{"compound": "zincblende InP", "system": "substitutional gallium impurity at the phosphorus site (Ga_P), charge 0, spin 1, about C3v symmetry, nucleus: In with 4 P at 2.56 Å, 4.92 Å from the atom with the most spin, mean of 3 alike", "method": "hybrid DFT (HSE06)", "remark": "the ground state is unsure; the isotropic part lacks core polarization", "¹¹⁵In hyperfine A-tensor eigenvalue with the smallest absolute value [MHz]": -11.8, "intermediate-magnitude principal value of the ¹¹⁵In hyperfine tensor [MHz]": -12.4, "A(¹¹⁵In) principal value (largest in magnitude) [MHz]": -13.4}
{"compound": "cubic In2O3", "system": "substitutional bismuth impurity at the indium site (Bi_In), charge +1, spin 1/2, on the In site with 6 O at a mean 2.19 Å, about C2 symmetry, nucleus: In with 6 O at 2.13 to 2.22 Å, 3.89 Å from the atom with the most spin, mean of 2 alike", "method": "hybrid DFT (HSE06)", "remark": "the isotropic part lacks core polarization", "¹¹⁵In hyperfine A-tensor eigenvalue with the smallest absolute value [MHz]": 14.2, "intermediate-magnitude principal value of the ¹¹⁵In hyperfine tensor [MHz]": 14.4, "A(¹¹⁵In) principal value (largest in magnitude) [MHz]": 18.0}